r²SCAN+D3(BJ) gives WHfSe4 (Cm) a mean layer spacing of 6.447 Å.